Computed values

gallium aluminum telluride Ga2AlTe3 [C2/m, monoclinic], uniaxial strain ∥ [010]: +2.4% | r2SCAN+D3(BJ) | strain energy: 3.442 meV/atom | uniaxial tensile stress (negative in compression): 1.460 GPa
Cs2HgClBr3 [Immm, orthorhombic], +1% isotropic strain within the (100) plane | DFT-LDA | strain energy: 0.940 meV/atom | mean biaxial stress (tension positive): 0.420 GPa
Ge3Si6C [Cm, monoclinic], uniaxial strain ∥ [001]: -3% | BEEF-vdW | strain energy: 10.72 meV/atom | uniaxial tensile stress (negative in compression): -5.921 GPa
cubic perovskite BaZrO3, [110], [001] shear strain component = +1.5% | rigid-ion Morse (force field) | strain energy: 0.859 meV/atom | shearing stress: 1.242 GPa
B11 TiAg, uniaxial strain ∥ [110]: +1.6% | EAM (force field) | strain energy: 0.593 meV/atom | uniaxial tensile stress (negative in compression): 0.666 GPa
In2Ga3NAs4 [R3m, rhombohedral], +2% isotropic strain within the (0001) plane | HSE06 hybrid DFT | strain energy: 9.094 meV/atom | mean biaxial stress (tension positive): 3.131 GPa
antiperovskite Sr3SnO [Pm-3m], +0.8% uniaxial strain along [001] | optPBE-vdW | strain energy: 0.357 meV/atom | uniaxial tensile stress (negative in compression): 0.598 GPa
CdSiN2 [I-42d, tetragonal], (001)-plane biaxial strain: -2.25%, cell clamped out of plane | vdW-DF2 | strain energy: 15.26 meV/atom | mean biaxial stress (tension positive): -8.876 GPa
lanthanum zirconium cobalt silicide LaZrCo2Si2 [P-3m1, trigonal], -2% isotropic strain within the (0001) plane | SevenNet-l3i5 (machine-learned potential) | strain energy: 10.67 meV/atom | mean biaxial stress (tension positive): -4.900 GPa
Zr3S3Se2Te [Cm, monoclinic], (001)-plane biaxial strain: +1.5%, cell clamped out of plane | r2SCAN+D3(BJ) | strain energy: 4.947 meV/atom | mean biaxial stress (tension positive): 2.017 GPa
SnSb2Te4 [R-3m, rhombohedral], ε = -1.5% along [1-100], all other strain components zero | r2SCAN+rVV10 | strain energy: 1.826 meV/atom | uniaxial tensile stress (negative in compression): -1.217 GPa
SiC [Imm2, orthorhombic], +1.5% isotropic strain within the (010) plane | GGA-PBEsol | strain energy: 6.726 meV/atom | mean biaxial stress (tension positive): 6.733 GPa